| compound | space group | case | functional | remark | work function [eV] |
|---|---|---|---|---|---|
| Zr2Ta3Ir | #194 | (10-10) surface, 4.8 Å thick layer | DFT (PBEsol) | - | 3.89 |
| Ti5TaRu6 | #71 | (001) surface, 19.5 Å thick layer | r2SCAN+SOC | - | 4.51 |
| NiSeS | #166 | sheet, 1L nanosheet | rVV10 | - | 5.10 |
| AuNi3Sn3 | #8 | (010) surface, 8.0 Å thick layer | DFT (PBEsol) | - | 4.58 |
| Hf2Co2Zn | - | (010) film, about 10 Å thick, orientation given in the ordered crystal's axes, with nickel in place of the outermost cobalt | DFT (r2SCAN) | - | 4.08 |
| VPd3 | - | (111) film, ~11 Å thick, outermost Pd replaced by Pt | DFT (r2SCAN) | doubtful | 5.06 |
| Fe4CoPdNi2 | I4mm | (100) surface, 3.6 Å film | DFT (r2SCAN) | - | 4.47 |
| CaNbBi2O8 | #65 | (010) surface, 10.7 Å thick layer | r2SCAN+D3(BJ) | - | 6.02 |
| PtNiAl2 | #225 | (110) surface, 6.3 Å thick layer | DFT (r2SCAN) | - | 4.83 |
| Ir2Pt | I4/mmm | (100) surface, 9.6 Å film | HSEsol+SOC | - | 5.11 |
| ZrCd | P4/nmm | (101) surface, 8.7 Å film | HISS | - | 3.63 |
| MoPtPd | - | (110) film, about 11 Å thick, orientation given in the ordered crystal's axes, with gold in place of the outermost palladium | DFT (PBEsol) | - | 5.31 |
| Ta3Au2 | #139 | (001) surface, 15.2 Å thick layer | HSE03 | - | 4.95 |
| MgLa2Al | #225 | (110) surface, 10.8 Å thick layer | hybrid DFT (HSE06) | - | 3.12 |
| Zr2Ti3C5 | #71 | (010) surface, 8.9 Å thick layer | SOGGA | - | 4.14 |
| PtHg | P4/mmm | (110) surface, 16.8 Å film | DFT (r2SCAN) | - | 4.73 |
| ZrAuCu | - | (100) film, ~8 Å thick, outermost Au replaced by Pt | WC | doubtful | 3.52 |
| PtSi | - | (101) film, roughly 8 angstroms thick | optB86b-vdW | - | 4.84 |
| Zr4NiS8 | C2/m | (100) surface, 12.5 Å film | hybrid DFT (HSE06) | doubtful | 3.51 |
| MgY6Ru5 | #71 | (001) surface, 7.2 Å thick layer | DFT (PBEsol) | - | 3.70 |
| MgTaGe | - | (001) film, about 14 Å thick, orientation given in the ordered crystal's axes, with cadmium in place of the outermost magnesium | DFT (PBEsol) | - | 4.50 |
| W3MoN4 | #31 | (010) surface, 11.4 Å thick layer | hybrid DFT (HSE06) | - | 4.33 |
| MgGaAs | #5 | (001) surface, 22.5 Å thick layer | rVV10 | - | 3.54 |
| Ru2IrSi3 | P4/mmm | (101) surface, 5.6 Å film | DFT (PBEsol) | - | 4.51 |